DFT results

At the r2SCAN+U level, barium gadolinium copper oxide (Ba2GdCu3O6) (P4/mmm) shows a crystal density of 6.70 g/cc and a formation energy ΔE_cp relative to the most competing phases of -14 meV per atom.
According to r²SCAN, spinel tritin tetranitride has a κ_L along a at 300 K (BTE, r2SCAN) of 43.28 W/mK, a b-axis κ_l at T = 300 K obtained by solving the BTE with the r²SCAN functional of 43.28 W/mK, a κ_L along c at 300 K (r2SCAN-BTE) of 43.28 W/mK, a mean free path above which phonons carry half of the heat at 300 K (Boltzmann transport, r²SCAN) of 327.3 nm, a direction-averaged phonon thermal conductivity of the isotopically pure crystal at 300 K from the Boltzmann transport equation with r2SCAN of 46.06 W/mK and a r2SCAN BTE 4ph share of heat-carrying phonon scattering at T = 300 K of 2.4 %.